With HSE06 on r2SCAN geometries, we obtain for an O atom (bonded to 3 In and 1 Zn; 2.89 Å from the defect) at an O vacancy holding two H (charge 0; as two H on metals; the missing O was bonded to 4 In; nearest metals In at 2.1 Å, In at 2.1 Å, In at 2.3 Å, In at 2.5 Å and In at 3.5 Å) in amorphous In-Zn oxide (In:Zn = 1:1) (remark: such values missed their lab check; a learned potential made the glass; includes a lasting rearrangement of the glass) a quadrupole coupling C_Q of ¹⁷O of 1.40 MHz. With RPBE//r2SCAN+rVV10, we obtain for the reaction SiMe3(NMe2) → C5H14NSi* + H* (by C-H scission; SiMe3(NMe2) = (dimethylamino)trimethylsilane) on bare Pt(111) (1.07 nm² cell) (remark: r2SCAN+rVV10 missed its lab check on barriers; its electronic state is in doubt) an activation barrier (from the adsorbed state) of 0.87 eV and a transition-state energy (relative to the separated reactants) of 1.43 eV. Calculations on the reaction In-O + H2O → In-OH + H-O of one molecule with one In-O bond in vitreous InGaZnO4 (one reaction site selected for a low transition state, bond length 2.12 Å, 6 O on the attacked In, 1 Zn and 2 In on the leaving O, angles to that bond at O of 116° and 138°) with PBE0-D3(BJ) on r2SCAN+rVV10 geometries (remark: barely checked against measurements; a learned potential made the glass; other bonds change too; probably about 0.2 eV too low, to judge by coupled cluster on molecules; the search is unsure in glasses with a metal; includes the molecule's move from another atom, where it may react more easily; the attacked bond doesn't fully break) yield an activation barrier (from the molecule's lowest state beside the bond) of 0.13 eV. Calculations on gaseous LaCl3(PH3) (name: trichloro(phosphine)lanthanum) with ωB97X-D3(BJ) yield a La-Cl distance (center to ligand) of 2.611 Å, a La-P distance of 3.007 Å, a smallest Cl-La-Cl angle of 119 degrees, a largest Cl-La-Cl angle of 120 degrees, a smallest Cl-La-P angle of 83 degrees and a largest Cl-La-P angle of 89 degrees. Calculations on the gas-phase dissociative ionization e⁻ + AlMe2(OSiMe3) → AlMe2 + OSiMe3⁺ (rearranged) + 2 e⁻ with B2GP-PLYP-D3(BJ)//ωB97X-D3(BJ) (remark: not checked against measurements) yield a thermochemical threshold energy at 0 K of 11.84 eV. Calculations on W replacing Ru at the coherent twin interface with (10-11) twin plane in Ru (space group P63/mmc, #194) with r2SCAN meta-GGA yield a Bader charge of W (on the tighter site in the fault plane) of 0.91 e, a distance from W to its nearest atom (on the tighter site in the fault plane) of 2.527 Å, a Bader charge of W (far from the fault) of 0.91 e, a distance from W to its nearest atom (far from the fault) of 2.655 Å and a relaxation volume (far from the fault) of 2.4 Å³. With ωB97X-D3(BJ), we obtain for gaseous Ti(NH2)(NMe2)2⁻ (triplet, anion of: amidobis(dimethylamido)titanium) (remark: a ground state's spin is unsure; the ion is at best metastable) a shortest Ti-N distance (center to ligand) of 1.995 Å, a longest Ti-N distance (center to ligand) of 2.006 Å, a smallest N-Ti-N angle of 106 degrees and a largest N-Ti-N angle of 124 degrees. With DD-r2SCAN, we obtain for interstitial Zr in monoclinic ZrO2 (space group P21/c) (in its lowest form at each charge) (remark: not checked against measurements) a relaxation volume (charge +2, Fermi level at the valence band top) of 15.4 Å³, a relaxation volume (charge +2, Fermi level at the conduction band bottom) of 16.0 Å³, a slope of the formation energy with tensile biaxial strain in the (001) plane (charge +2, Fermi level at the valence band top) of -147 meV/% and a slope of the formation energy with tensile strain under uniaxial stress along [100] (charge +2, Fermi level at the valence band top) of -5 meV/%. With ωB97M-V//PBE0-D3(BJ), we obtain for the gas-phase reaction Te(NEt2)2 + NH3 → Te(NH2)(NEt2) + HNEt2 (remark: not checked against measurements; the barrier from the reactants' complex may be much higher) an activation enthalpy at 298 K (one step, from separated reactants) of 76.9 kJ/mol, a Gibbs energy of activation at 298 K and 1 bar (one step, from separated reactants) of 123 kJ/mol, a Gibbs energy of activation at 500 K and 1 bar (one step, from separated reactants) of 155 kJ/mol and a Gibbs energy of activation at 700 K and 1 bar (one step, from separated reactants) of 186 kJ/mol. With PBEsol + Boltzmann transport with a constant mean free path, we obtain for Pt5TlSi (space group P4/mmm, #123) (at the r2SCAN equilibrium geometry) (remark: not checked against measurements) a transverse orbital magnetoresistance Δρ/ρ (averaged over three axes, with field times mean free path at 100 T nm) of 1.7 %, a transverse orbital magnetoresistance Δρ/ρ (averaged over three axes, with field times mean free path at 1000 T nm) of 43 %, a longitudinal orbital magnetoresistance Δρ/ρ (averaged over three axes, with field times mean free path at 100 T nm) of 0.47 % and a longitudinal orbital magnetoresistance Δρ/ρ (averaged over three axes, with field times mean free path at 1000 T nm) of 12 %. Calculations on the reaction OH* + Hacac → acac* + H2O (Hacac = acetylacetone (enol)) on TiN(111) ending in a complete oxygen layer at the would-be nitrogen sites, with every third O atom bonded to H (at a gas pressure of 10 Pa, in a 0.93 nm² simulation cell) with transition-state theory on r2SCAN+rVV10 (remark: not checked against measurements) yield a Arrhenius activation energy of desorption of the gaseous product (250 °C) of 0.74 eV, a log10 of the prefactor of desorption of the gaseous product in s⁻¹ (250 °C) of 15.8 and a log10 of the rate constant of desorption of the gaseous product in s⁻¹ (250 °C) of 8.7. With LAK, we obtain for an a-HfO2 film with TiN(111) top and bottom electrodes and 5.2 × 10¹⁴ extra O atoms/cm² (heterointerface 2) (remark: one small model of the interface; the same calculation in HSE06 failed its lab check on electron barriers) a hole barrier from the Fermi level to the oxide's VBM of 3.94 eV. With r2SCAN-D4//ωB97X-D3(BJ), we obtain for gaseous AlMe(NMe2)2 (name: bis(dimethylamido)(methyl)aluminium) (remark: not checked against measurements; the ion is at best metastable) an adiabatic electron affinity of -0.05 eV and an anion vertical detachment energy of 0.76 eV. Calculations on the reaction CpH* → (Cp)* + H* on Al-terminated θ-CuAl2(001) with optB88-vdW//rev-vdW-DF2 (remark: the same calculation in rev-vdW-DF2 missed its lab check) yield an activation barrier from the adsorbed reactant of 1.06 eV and an energy of the transition state relative to the gas-phase reactant of -0.52 eV. With HSE06+D3(BJ)//r2SCAN+rVV10, we obtain for a 6-atom Ir cluster on the bare AlN(10-10) surface (adsorbed without reacting with the surface) (remark: the same calculation in r2SCAN+rVV10 missed its lab check; a larger cell may hold a lower, longer shape; the flat form isn't level) an energy of the heaped or upright form less the flat-lying form of 0.52 eV. Calculations on Ga0.75Sc0.25N (wurtzite), In content 8.33% of cation sites (0 GPa, Ga32Sc12In4N48 quasirandom supercell, single configuration) with r2SCAN meta-GGA (remark: not checked against measurements) yield a lattice constant a of 3.302 Å and a lattice constant c of 5.253 Å. Calculations on an F atom (in F4Hf; bonded to Hf, and to Si of the surface) of reacted HfF4 (turned into ClF4Hf (with Cl from the slab, on Si)) on Cl/Si(100)-(2×1) (1 ML, one Cl per dimer atom) (surface coverage 0.85 nm⁻²) with PBEsol ΔSCF on r2SCAN+rVV10 geometries (remark: its lab check passed, but had no case like this; other products may be lower) yield a core-level F 1s binding energy (from the vacuum level of the adsorbate-free surface, calibrated to one measured line) of 691.80 eV. Calculations on Nb_W in free-standing monolayer 2H-WS2 under 4% biaxial tensile strain with r2SCAN+rVV10 (remark: not checked against measurements) yield a formation energy when neutral (from bcc Nb and bcc W) of -1.34 eV. With r2SCAN+rVV10//rev-vdW-DF2, we obtain for the surface reaction SiI_ads → I_ads + Si_ads on the Si termination of PtSi(011) (unit cell with b < a < c) (remark: not checked against measurements) a reaction energy (each species adsorbed separately) of -0.46 eV. With ωB97M-V//ωB97X-D3(BJ), we obtain for gaseous Ti(NMe2) (name: (dimethylamido)titanium) (remark: a ground state's spin is unsure) a ground-state spin multiplicity of 4. Calculations on the gas-phase dissociative electron attachment e⁻ + GeH3(OMe) → GeH2(OMe)⁻ + H with r2SCAN-D4//ωB97X-D3(BJ) (remark: not checked against measurements) yield a thermochemical threshold energy at 0 K of 1.61 eV. Calculations on AlN (wurtzite), Y content 25% of cation sites (zero stress, one Al36Y12N48 SQS supercell, best unconstrained minimum-energy path found for switching 48 f.u.) with DFT (PBEsol) (remark: not checked against measurements) yield a switching barrier of 59.5 meV per formula unit. With HSE06 ΔSCF, we obtain for a Si atom (bonded to 3 O at 1.62 Å and 1 Si at 2.44 Å; 1.1 Å from the defect's centre; 2.3 Å into the amorphous SiO2 from the interface) at an O vacancy (charge 0; 1.4 Å into the amorphous SiO2 from the interface) in a stack of SiO2 on Si(001) (model 2) (remark: atoms' shifts narrowly missed their lab check; one small model of the interface; the frozen core made Si's shifts 12% too large in test molecules; includes this model's interface dipole) a core-level Si 2p binding-energy shift (relative to the mean line inside the Si without the defect) of 2.96 eV. Calculations on an N atom (in a molecule with no bond to the surface; bonded to 2 C and Si; one of 2 alike) of intact adsorbed SiH2(NEt2)2 on CH3-functionalized a-SiO2 with 4.1 Si-CH3 sites per nm² (surface coverage 0.69 nm⁻²) with r2SCAN on r2SCAN+rVV10 geometries (remark: one small patch, and a learned potential made the glass) yield a Bader charge of N (ground state) of -1.58 e, a Bader charge of N (with the core hole, counting its charge) of -1.34 e, an adsorbate's gain of Bader electrons with the core hole (which overstates the charge transfer) of 0.05 and a range of the initial-state N 1s shifts over the like atoms (highest less lowest) of 0.08 eV. Calculations on the gas-phase reaction ZnMe(OEt) → ZnHMe + MeCHO with ωB97M(2)//PBE0-D3(BJ) (remark: not checked against measurements) yield a reaction enthalpy at 298 K of 104.2 kJ/mol. With r2SCAN meta-GGA, we obtain for W_Nb in a-NbN (mean across local environments, one per site) (remark: not checked against measurements; a learned potential made the glass; sites were chosen for an easy hop of the host's atom) a binding energy to a neighbouring Nb vacancy (positive if they attract) of -0.08 eV. Calculations on the gas-phase reaction GeMe3(NHEt) → GeHMe3 + HN=CHMe with ωB97M(2)//PBE0-D3(BJ) (remark: not checked against measurements) yield a reaction enthalpy at 298 K of 99.7 kJ/mol. With LDA on PBEsol geometries, we obtain for Si lattice sites left vacant at random in PdSi (space group Pnma, #62) (12% of Si sites, equivalent to 6.2 per 100 total lattice sites) (remark: a cell changed shape, which a film might not allow) a density of states at the Fermi level of 0.27 states/(eV atom). With CCSD(T)//ωB97X-D3(BJ), we obtain for the gas-phase dissociation GeMe(OH)3 → GeMe(OH)2 + OH (remark: not checked against measurements) a bond dissociation energy at 0 K of 4.68 eV. Calculations on an O atom (bonded to 2 Ga and 1 Zn at 1.86 to 1.95 Å) in amorphous 2:1:1 indium-gallium-zinc oxide (undefected host, quenched structure no. 4) with r2SCAN meta-GGA (remark: such values missed their lab check; a learned potential made the glass) yield a quadrupole coupling C_Q of ¹⁷O of 4.51 MHz and a field-gradient asymmetry η of 0.31. With HSE06 ΔSCF, we obtain for a Ga atom (bonded to 4 O at 1.86 to 1.93 Å; 2.0 Å from the defect's centre; 0.9 Å into the amorphous Al2O3 from the interface) at an O vacancy with added 2 H (charge +2; 0.9 Å into the amorphous InGa3Zn2O8 from the interface) in a stack of amorphous InGa3Zn2O8 capped with amorphous Al2O3 (remark: atoms' shifts narrowly missed their lab check; one small model of the interface; includes a wider rearrangement of the stack) a core-level Ga 2p binding-energy shift (relative to the same atom without the defect) of 0.27 eV. With CCSD(T)//ωB97X-D3(BJ), we obtain for the dipolar dissociation (DD) channel e⁻ + Re(OH)4 → [OH]⁻ + [Re(OH)3]⁺ + e⁻ (gas phase) (remark: not checked against measurements; a ground state's spin is unsure) a thermochemical threshold energy at 0 K of 9.26 eV.